diamond cubic silicon [Fd3̄m, No. 227], Al_Si–Sn_Si complex, most favourable atomic arrangement for each defect charge; HSE; minimum principal component of the elastic dipole tensor for q = 0 (positive = expansive) 4.8 eV; median of the three elastic dipole tensor eigenvalues for the defect with charge 0 (positive when the crystal tends to expand) 12.9 eV; highest principal component of the elastic dipole tensor, P_max (charge state 0, positive for expansion of the host) 12.9 eV
4H-silicon carbide [P6₃mc, No. 186], Ti_Si center, most favourable atomic arrangement for each defect charge; DD-r²SCAN (remark: not checked against measurements); minimum principal component of the elastic dipole tensor for q = 0 (positive = expansive) 4.9 eV; median of the three elastic dipole tensor eigenvalues for the defect with charge 0 (positive when the crystal tends to expand) 9.0 eV; highest principal component of the elastic dipole tensor, P_max (charge state 0, positive for expansion of the host) 9.0 eV
θ-aluminium oxide [C2/m, No. 12], Mgᵢ center, in the energetically most favorable arrangement on its migration route; GGA-PBEsol (remark: a rival form or path lies close; not checked against measurements); lowest principal value of the defect elastic dipole, q = +2, Fermi energy at the valence-band maximum (expansion positive) 3.8 eV; intermediate principal value of the elastic dipole tensor (positive = expansive) for charge state +2, Fermi level at the VBM 15.0 eV; highest elastic dipole principal value for the defect with charge +2, Fermi level at the top of the valence band (expansion positive) 21.3 eV
monoclinic hafnium dioxide [P2₁/c, No. 14], Snᵢ center, in the energetically most favorable arrangement on its migration route; HSE (remark: not checked against measurements); minimum principal component of the elastic dipole tensor for q = 0 (positive = expansive) 12.0 eV; median of the three elastic dipole tensor eigenvalues for the defect with charge 0 (positive when the crystal tends to expand) 28.3 eV; highest principal component of the elastic dipole tensor, P_max (charge state 0, positive for expansion of the host) 33.5 eV